Computed values

PBEsol run on In, (111) film, about 9 Å thick finished: a-axis length = 5.264 angstrom, average nearest-neighbor distance ⟨dNN⟩ = 3.158 angstrom, height difference Δz between the highest and lowest atoms = 7.116 angstrom